Simulation summary

## adsorbed CH3CH(CH3)CH2CH(CH3)CH3 on Ru(0001)
RPBE//rev-vdW-DF2 results
remark: the same calculation in rev-vdW-DF2 missed its lab check
adsorption energy ΔE_ads (exothermic negative): 0.56 eV
ΔE_form (ref. CH4(g) and H2(g)): 5.37 eV

## gaseous MoCl3(PMe3), name: trichloro(trimethylphosphine)molybdenum
ωB97M-V//ωB97X-D3(BJ) results
Mo 4d contribution to the orbital occupied by the extra electron at the optimized anion geometry: 70 %
Cl 3p contribution to the orbital occupied by the extra electron at the optimized anion geometry: 26 %
root-mean-square orbital radius r_rms of the excess electron (relaxed anion): 1.7 Å

## the gas-phase ion-pair formation e⁻ + RuF(NH2) → Ru(NH2)⁺ + F⁻ + e⁻
CCSD(T)//ωB97X-D3(BJ) results
remark: not checked against measurements
thermodynamic threshold (T = 0 K): 9.05 eV

## reaction H2* + Cl* → HCl* + H* on Si-terminated hexagonal MoSi2(10-11)
harmonic transition-state theory on rev-vdW-DF2 results
remark: this method missed its lab check on barriers; the surface itself rearranges
common logarithm of the rate constant of the forward reaction in s⁻¹ per site, at 200 °C and unit coverages: -2.5
common logarithm of the rate constant of the forward reaction in s⁻¹ per site, at 300 °C and unit coverages: -0.5
common logarithm of the rate constant of the forward reaction in s⁻¹ per site, at 400 °C and unit coverages: 0.9
base-10 logarithm of the per-site reverse rate constant in s⁻¹ at 300 °C and unit coverages: 7.3

## Al7GaN8 in Cm, Ti on the Al site (TiAl), ordered alloy, 4b site with 4 N nearest neighbors at an average distance of 1.89 Å, under the growth conditions most favorable for the defect, Δμ_Ti = -2.6 eV and Δμ_Al = -1.96 eV relative to the elemental phases
r2SCAN with HSE06 band edges results
remark: not checked against measurements
defect formation energy ΔHD,q (q = +1, EF = EV): -1.66 eV
defect formation energy ΔHD,q (q = 0, EF = EV): 2.17 eV
defect formation energy ΔHD,q (q = -1, EF = EV): 7.14 eV
defect formation energy ΔHD,q (q = -2, EF = EV): 13.21 eV
defect formation energy E^f for a mid-gap Fermi level: 0.95 eV

## rhodium silicide (100) in Pnma, outer planes as cut: Si/Si/Rh/Rh at depths of 0.0/0.7/1.7/1.8 Å, axes: 5.6 × 3.1 × 6.4 Å
rev-vdW-DF2 results
remark: not checked against measurements
specific surface energy (at mid-range chemical potentials): 2.41 J/m²
specific surface energy (Si-poor limit): 2.82 J/m²
specific surface energy (Si-rich limit): 2.01 J/m²

## porous organosilicate glass (SiCOH) with two methyl groups to three Si (modelled as Si27C18O45H54), reaction Si-CH3 + NH3 → Si-NH2 + CH4 of one molecule with one Si-CH3 bond, at one 1.84 Å bond picked as typical, with the attacked Si bonded to 3 O and 1 C, and the leaving C to 3 H and 1 Si at angles of 111°, 111° and 112° to the bond
transition-state theory on r2SCAN+rVV10 results
remark: not checked against measurements; the glass is a bond-switching model; no tunnelling or back reaction
log10 of the pre-exponential factor in s⁻¹ at 900 °C, including the zero-point contribution: 11.2

## nickel disilicide in Fm-3m, Ni monovacancy (VNi)
RPBE results
remark: the same calculation in r2SCAN missed its lab check on diffusion in compounds; which defect holds an off-stoichiometry is unsure
diffusion activation energy Q, E_f + Em, stoichiometric composition at 300 °C: 2.64 eV

## an isolated pair of neutral Mg and V atoms, lowest electronic state found, head-on collision, by centre-of-mass energy
scalar-relativistic Hartree-Fock results
remark: not checked against measurements
classical turning point at 1 eV: 2.446 Å
classical turning point at 3 eV: 1.981 Å
classical turning point at 10 eV: 1.538 Å
classical turning point at 30 eV: 1.197 Å
classical turning point at 100 eV: 0.906 Å
classical turning point at 300 eV: 0.632 Å

## Si(100)-(2×1), with one H on each dimer atom, reaction Ru(C6H6)(chd) → RuC12H14(H)* (in which its Ru-C bond parts, with what it took from the surface in brackets; Ru(C6H6)(chd) = (benzene)(1,3-cyclohexadiene)ruthenium), 1.18 nm² cell
r2SCAN+rVV10 results
dTS(Ru–C) of the bond cleaved in the reaction: 2.85 Å
lower bound on ν_imag of the transition state: 139 cm^-1

## B33 TiNi in Cmcm, r2SCAN structure, axes a < c < b
GGA-PBEsol results
ρλ along the a axis at constant λ: 18.6 ×10⁻¹⁶ Ω m²
b-axis ρ₀λ figure of merit in the constant-mean-free-path approximation: 24.8 ×10⁻¹⁶ Ω m²
(ρ₀λ)_c, constant mean free path: 18.7 ×10⁻¹⁶ Ω m²
resistivity × mean free path (constant MFP, based on direction-averaged conductivity): 20.3 ×10⁻¹⁶ Ω m²

## native oxide of tungsten, modeled as amorphous WO3 with 4.1 OH per nm², reaction O-H* + MoO2Cl2 → O-MoOCl2(OH)*, 1.46 nm² surface unit cell
rev-vdW-DF2//r2SCAN+rVV10 results
remark: r2SCAN+rVV10 missed its lab check on barriers; one patch of a glass that a learned potential made
surface reaction barrier starting from the adsorbed state: 0.21 eV
ΔE‡ relative to the separated reactants: -0.33 eV

## gas-phase dissociative electron attachment e⁻ + ZnMe(OiPr) → Zn(OiPr) + CH3⁻
ωB97M-V//ωB97X-D3(BJ) results
remark: not checked against measurements
thermodynamic threshold (T = 0 K): 3.19 eV

## phosphorus atom replacing aluminum at the Σ3 [1-10](111) symmetric tilt grain boundary in NiAl of CsCl type, solute concentration at the boundary of 1 atom/0.57 nm²
RPBE results
remark: not checked against measurements
change in ideal work of separation per segregant atom, Rice-Wang thermodynamic model, segregant at its most favourable site on either fracture surface (negative if embrittling): -1.10 eV

## layered hexagonal (held flat) GaN with Zn on 16.7% of the cation sites and Nb on 8.33% of the cation sites, stress-free, one quasi-random Ga36Zn8Nb4N48 cell
GGA-PBEsol results
remark: not checked against measurements
energy above the wurtzite phase: 346.3 meV per formula unit

## reaction Ir(MeCp)(chd)* + H* → Ir(chd)* + MeCpH* on Ir(211), MeCpH: 1-methylcyclopentadiene, chd: 1,3-cyclohexadiene
harmonic transition-state theory on r2SCAN+rVV10//rev-vdW-DF2 results
remark: the same calculation in rev-vdW-DF2 missed its lab check on barriers; the saddle is only one stage's, and another may be higher; DFT didn't follow the whole path
common logarithm of the rate constant of the forward reaction in s⁻¹ per site, at 200 °C and unit coverages: -12.1
common logarithm of the rate constant of the forward reaction in s⁻¹ per site, at 300 °C and unit coverages: -7.7
common logarithm of the rate constant of the forward reaction in s⁻¹ per site, at 400 °C and unit coverages: -4.7
base-10 logarithm of the per-site reverse rate constant in s⁻¹ at 300 °C and unit coverages: -16.1